Calculated properties

PBEsol on HSE06 geometries gives a La atom occupying a Zr lattice site (La$_{Zr}$) in m-zirconia (charge 0, spin 1/2, about C1 symmetry, nucleus: Zr with 7 O at 2.03 to 2.47 Å, 2.05 Å from the atom with the most spin) (remark: a lower, rearranged state exists; the isotropic part is numerically unsure by about 3 MHz; the isotropic part lacks core polarization) an isotropic component of the ⁹¹Zr hyperfine tensor of 9.11 MHz.

DD-PBE0 on HSE06 geometries predicts that a vacancy on the Zr sublattice (V$_{Zr}$) in HfZrO$_{4}$ (HZO) in Pc, monoclinic (polar orthorhombic phase, Hf and Zr in alternate (001) planes, charge -3, spin 1/2, about C1 symmetry, nucleus: Zr with 7 O at 2.03 to 2.28 Å, 3.2 Å from the atom with the most spin) (remark: this charge is never the stable one; the isotropic part is numerically unsure by about 3 MHz; the isotropic part lacks core polarization) has an isotropic component of the ⁹¹Zr hyperfine tensor of 2.09 MHz.

PBEsol on HSE06 geometries gives a vacancy on the Si sublattice (V$_{Si}$) in zircon-type ZrSiO$_{4}$ (charge -3, spin 1/2, about Cs symmetry, nucleus: Zr with 8 O at 1.98 to 2.41 Å, 2.15 Å from the atom with the most spin) (remark: this charge is never the stable one; the isotropic part is numerically unsure by about 3 MHz; the isotropic part lacks core polarization) an isotropic component of the ⁹¹Zr hyperfine tensor of -6.13 MHz.